formula, space group, system, measured, method, calculated electronic band gap [eV]
AgBiHgS3, Cc, -, -, HSE06, 1.85
tetragonal ZnMoO₄, I4̄, no spin, "ZnMoO4 (wolframite, P2/c): band gap = 3.22 eV", r²SCAN, 4.86